Calculated properties

MgV₂O₂(PO₄)₂ [P1]
functional: r2SCAN+U
calculated band gap: 0.98 eV

La₂Ni₄AgAs₃ [P4̄m2]
functional: r2SCAN
calculated band gap: 0.00 eV

TlMgIn2Br5 [Cmc21]
functional: r2SCAN+rVV10
calculated band gap: 2.12 eV

C-type thulium disilicate
functional: HSE06
remark: 4f levels left out
calculated band gap: 6.63 eV